Computed values

TASK on r2SCAN+rVV10 geometries gives HfS2 (P-3m1) with V on 11.1% of the Hf sites (1.7×10²¹ cm⁻³) (bulk layered crystal, periodic array of neutral dopants, at the undoped r2SCAN+rVV10 lattice, no spin-orbit coupling) (remark: not checked against measurements) a computed mean energy of the second-lowest majority-spin V d level in the gap (above the valence band edge) of 0.61 eV, a computed bottom of the second-lowest majority-spin V d level in the gap (above the valence band edge) of 0.53 eV, a computed top of the second-lowest majority-spin V d level in the gap (above the valence band edge) of 0.63 eV, a filling of the second-lowest majority-spin V d level in the gap of 0.0 % and a share on V of the second-lowest majority-spin V d level in the gap of 81 %.